formula	symmetry	case	theory	remark	result
amorphous As2Se3 network	-	reaction As-Se + HF → As-F + H-Se of one molecule with one As-Se bond, scissile bond of 2.43 Å chosen to give a low-energy product, attacked As center 3-fold coordinated by Se, departing Se 2-fold by As with a bond angle of 88°	transition-state theory on r2SCAN+rVV10	not checked against measurements; a learned potential made the glass; other bonds change too; the highest of 3 saddles; no tunnelling or back reaction	log10 of the prefactor in s⁻¹ (including the zero-point term, 900 °C) 12.7
reaction Al(CH3)(Cp)* → Al(CH3)* + (Cp)* on Al/Ru-terminated RuAl(110)	-	-	optB88-vdW//rev-vdW-DF2	the same calculation in rev-vdW-DF2 missed its lab check; an adsorbate's ring lies on the surface, and has nearly left its metal	activation barrier from the adsorbed reactant 0.10 eV
low quartz (silicon(IV) oxide)	-	defect pair of a substitutional nitrogen impurity at the oxygen site and a substitutional hafnium impurity at the silicon site (N_{O}–Hf_{Si}), lowest-energy structure taken separately for each charge	r²SCAN	not checked against measurements	relaxation volume (charge +1, Fermi level at the valence band top) 13.7 Å³; relaxation volume (charge +1, Fermi level at the conduction band bottom) 28.6 Å³
gaseous BH3(SMe2)	-	name: (dimethyl sulfide)trihydridoboron	binary-encounter-Bethe (BEB) theory on G0W0 levels//ωB97X-D3(BJ)	not checked against measurements	electron energy at the peak of the ionization cross section 68 eV
Si(100)-(2×1), with one Cl on each dimer atom	-	etch step Cl(g) → Cl (on its neighbour Si), with none of the surface's bonds parted (the first reaction of Cl• near the Si-Si back bond of (*O)(*Si)(*SiCl)SiCl; O inserted in one of its back bonds), 1.18 nm² cell	r2SCAN+rVV10	not checked against measurements; a structure isn't fully relaxed; its electronic state is in doubt; without the halogen atom's spin-orbit coupling	reaction energy (from the separated reactants to the product) -1.52 eV
short-circuited TiN(111)/Pca2_1-ZrO2(001)/TiN(111) heterostructure with each electrode terminated by its Ti plane	-	8 cation planes thick, rock-salt TiN strained to fit the film, abrupt single-domain model, polarization counted from cubic fluorite, with 1 O added for each outermost cation at its top interface, at the top electrode	RPBE on r2SCAN+rVV10 geometries	the same calculation in r2SCAN+rVV10 missed its lab check; includes any change in the interface's bonding	change in the electron barrier on polarization switching (pointing away from the electrode minus toward it) 0.12 eV
rhombohedral perovskite lanthanum aluminium oxide	-	substitutional rhodium impurity at the lanthanum site (Rh_{La})	DD-RSH-CAM	less sure for a partly filled d or f shell; r2SCAN misplaces the host's 4f levels; a charge may not be stable; the carriers may be the host's own; the host's gap may be too wide	transition level above valence band (+4/+3) 0.01 eV; transition level below conduction band (+4/+3) 6.41 eV
ferroelectric orthorhombic hafnium(IV) oxide	-	defect pair of a substitutional tantalum impurity at the hafnium site and a substitutional magnesium impurity at the hafnium site (Ta_{Hf}–Mg_{Hf}), charge 0, spin 1/2, about C1 symmetry, nucleus: Ta with 7 O at 1.86 to 2.22 Å, part of the defect, 3.49 Å from the atom with the most spin	PBEsol on HSE06 geometries	this charge is never the stable one; the electron may be partly the host's own	net spin on the atom (in its Voronoi cell) -0.001 electrons
3C-carborundum	F-43m	substitutional copper impurity at the silicon site (Cu_{Si}), -1 charge state with 2 unpaired e⁻	r²SCAN	rough, as its electronic state depends on the k-points	displacement of Cu from the lattice site 0.05 Å
beta-gallium sesquioxide	C2/m	defect pair of the oxygen vacancy and a substitutional carbon impurity at the oxygen site (V_{O}–C_{O}), on O bonded to 3 Ga at 1.91 Å on average and O bonded to 4 Ga at 2.01 Å on average, magnetization 1 μB per cell at charge +1 and 0 μB per cell at charge 0, not the lowest-energy form at charge +1	HSE06	one charge is never the lowest (negative U); the host also self-traps holes; such barriers missed their lab check, and real ones can be far lower	Marcus capture barrier (hole capture at charge 0) 0.25 eV
InGaZnO4 in the R3m structure with 11.1% Re occupancy of the In positions (dopant density 1.4×10²¹ cm⁻³)	-	crystalline, Ga and Zn in distinct layers, ordered neutral dopants, lattice constants fixed at pristine r2SCAN values, SOC neglected	TASK on r2SCAN geometries	not checked against measurements; one dopant per cell can't show mixed charge states	number of free electrons per dopant 1
free-standing (100) slab of antipolar orthorhombic (Pbca) Hf0.5Zr0.5O2 with 6 cation layers	-	indices defined for lattice constants 10.0, 5.2, 5.1 Å, hafnium and zirconium occupying alternate planes, double-sided adsorption with 1 NH3 per side in a 27 Å² cell	r2SCAN+rVV10	not checked against measurements	effective coordination number in cation layer 1 (counted from the surface, mean of both faces) 6.05; effective coordination number in cation layer 2 (counted from the surface, mean of both faces) 6.8; effective coordination number in cation layer 3 (counted from the surface, mean of both faces) 6.9
the reaction Ti(CH3)Cl3* → Ti(CH3)Cl2* + Cl* on Al-terminated Al3Ti(110) precovered with 7.1 CH3 per nm²	-	1.4 nm² cell	harmonic transition-state theory on optB88-vdW//rev-vdW-DF2	the same calculation in rev-vdW-DF2 missed its lab check on clean surfaces' barriers; the layer has a lower arrangement that the search missed; the surface itself rearranges; the layer rearranges into a higher form than its reference, and a lower one may exist; the search may have missed a lower arrangement of the layer; the layer is metastable; a lower path may have been missed; only an estimate, as no saddle converged; may be too fast, as any rise to the separated fragments isn't counted	log10 of the reaction probability per collision from the gas (300 °C, if the layer doesn't block it) -15.9
Co	P63/mmc	free-standing 1.19 nm thick (0001) film, 6 atomic layers, with 9.6 Cl atoms/nm² adsorbed in an ordered layer on the top face, 300 K, current along [1-100]	PBEsol	not checked against measurements; the adsorbed atoms are so close that they probably repel and overlap	ballistic conductance per width 16.6 G₀/nm; ballistic conductance per cross-sectional area 1.08 ×10¹⁵ S/m²; ratio to the bulk's ballistic conductance per area 0.993; ratio to the bulk's conductivity (at the same constant relaxation time) 0.968; share of the ballistic conductance in the majority spin channel 44 %
isolated Y atom on free-standing monolayer h-BN with a 55-77 Stone-Wales defect	-	adsorbed state for incidence from below	r2SCAN+rVV10	this method missed its lab check; the atom heals the defect	height above the sheet's mid-plane -1.95 Å
MgZnO2 (Pmc21) with Si on 12.5% of the Zn sites (2.6×10²¹ cm⁻³)	-	ordered alloy, periodic array of neutral dopants, at the undoped r2SCAN lattice, site symmetry m, no spin-orbit coupling	HSE06 on r2SCAN geometries	not checked against measurements; the host is distorted throughout the cell; the valence band edge is ill-defined	calculated mean energy of the impurity band in the gap (above the valence band edge) 2.84 eV; calculated bottom of the impurity band in the gap (above the valence band edge) 2.25 eV; calculated top of the impurity band in the gap (above the valence band edge) 2.98 eV; filling of the impurity band in the gap 100 %; share on Si of the impurity band in the gap 2 %; share on Si's neighbors of the impurity band in the gap 2 %
the reaction CH3CNCH3* → CH3NCCH2* + H* on Al/Cu-terminated η2-CuAl(001) (axes b < c < a)	-	-	RPBE//rev-vdW-DF2	not checked against measurements	reaction energy (each species adsorbed separately) 0.32 eV
NiAl	Pm-3m	in uniaxial strain normal to (110), lateral lattice held	r²SCAN	not checked against measurements; approximate; only a few wavevectors were tested	true stress at the first instability (by a soft phonon) 24.8 GPa; engineering tensile strain at the first instability 11.5 %
arsenic-doped γ-InSe, R3m, with As substituting for 2% of the Se atoms (3.4×10²⁰ /cm³)	-	3D bulk layered phase, charge-neutral ordered dopants, site bonded to 3 In, lower half of its layer along z, undoped r2SCAN+rVV10 cell, 3m dopant site, no spin-orbit	r2SCAN on r2SCAN+rVV10 geometries	not checked against measurements; another form is close in energy, and other methods may prefer it	band velocity relative to the undoped band's (corrected for the array's band folding, at the Fermi surface) 0.99; spectral weight kept by the unfolded band (at the Fermi surface) 72 %; share of the band on As (at the Fermi surface) 10 %; share of the band on the replaced atom before doping (at the Fermi surface) 1.4 %
boron-doped amorphous silica (4 B per 15 Si, Si30B8O72 supercell)	-	one H2O molecule, at one cell's bottleneck, in a ring of 8 Si, 2 B and 10 O atoms, centred 2.21 Å from the nearest atom of the undisturbed glass, closest contact H to O 1.86 Å	rev-vdW-DF2 on r2SCAN+rVV10 geometries	not checked against measurements; the glass is a bond-switching model; a lower path may be missing	barrier to permeation (highest point of the easiest path through the glass, relative to the free gas) 0.59 eV; barrier to diffusion (highest point of the easiest path through the glass, relative to the lowest site) 1.10 eV
Si nitride Si-N scission by HF (Si(NHSiH3)2(NH2)-NHSiH3 cluster, aqueous phase)	-	microsolvated by 3 extra waters, 1 mol/L etchant, associative route	ωB97M-V/C-PCM//B3LYP-D4	this method missed its lab check	Gibbs energy of the fourth intermediate relative to the separated reactants (adduct, 25 °C) -5.7 kJ/mol; Gibbs energy of the fourth transition state relative to the separated reactants (Si-N breaks, 25 °C) -3.2 kJ/mol
amorphous indium-gallium oxide (1:2 In:Ga)	-	108 O atoms, pristine structure from quench run 6	r²SCAN	not checked against measurements; a learned potential made the glass	mean initial-state O 1s binding-energy shift (of the 18 bonded to 3 Ga, relative to the mean of all) 0.22 eV; mean initial-state O 1s binding-energy shift (of the 18 bonded to 2 In and 1 Ga, relative to the mean of all) -0.22 eV; mean initial-state O 1s binding-energy shift (of the 12 bonded to 2 In and 2 Ga, relative to the mean of all) 0.12 eV; mean initial-state O 1s binding-energy shift (of the 3 bonded to 3 In, relative to the mean of all) -0.18 eV; mean initial-state O 1s binding-energy shift (of the 3 bonded to 3 In and 1 Ga, relative to the mean of all) 0.10 eV; mean initial-state O 1s binding-energy shift (of the 45 bonded to 1 In and 2 Ga, relative to the mean of all) -0.03 eV
alpha-aluminum(III) oxide	R-3c	defect pair of a substitutional germanium impurity at the aluminum site and a substitutional carbon impurity at the aluminum site (Ge_{Al}–C_{Al}), lowest-energy structure taken separately for each charge	HSE06	not checked against measurements	lowest principal value of the elastic dipole (positive if it expands the crystal) (charge 0) 0.0 eV; middle principal value of the elastic dipole (positive if it expands the crystal) (charge 0) 0.0 eV; highest principal value of the elastic dipole (positive if it expands the crystal) (charge 0) 6.1 eV
Mo at the Cu(111)/β-Si3N4(0001) coincidence interface	-	one impurity atom per 0.50 nm², near-coincidence match of 9:1 surface cells, in-plane rotation 0°, misfit accommodated by straining Si3N4 -0.3% and -0.3%	PBEsol	the same calculation in r2SCAN missed its lab check; an idealized interface, with no sites tried inside the Si3N4; the fracture surfaces are metastable; the conductor would break within itself first; holds only for this coverage, as the guest rebuilds the face; includes a transfer of charge that parted faces wouldn't have	Rice-Wang change in the work of separation per solute atom (negative if embrittling) (solute on the Si3N4 fracture surface) -0.66 eV